Computed values

formula  system  functional  remark  result
bare TiN(100)  surface Ti atom (bonded to 5 N, and to F of the adsorbate; level with the adsorbate-free surface's top heavy atom; one of 4 alike) beside intact adsorbed TiF4, coverage 0.86 per nm²  RPBE ΔSCF on r2SCAN+rVV10 geometries  its lab check passed, but had no case like this; its calibration, in a metal, may not carry over  core-level Ti 2p3/2 binding energy (from the Fermi level, calibrated to one measured line) 454.91 eV
pristine anatase TiO2(101)  surface Ti atom (bonded to 5 O and H; 0.9 Å below the adsorbate-free surface's top heavy atom) beside intact adsorbed trisilylamine, at a coverage of 0.86/nm²  r2SCAN ΔSCF on r2SCAN+rVV10 geometries  its lab check passed, but had no case like this; its calibration, in a metal, may not carry over; at best metastable, as a reacted form is lower; less sure, as electrons probably drifted into a level that the hole pulls down; less sure for a transition metal in a compound  core-level Ti 2p3/2 binding energy (from the vacuum level of the adsorbate-free surface, calibrated to one measured line) 463.24 eV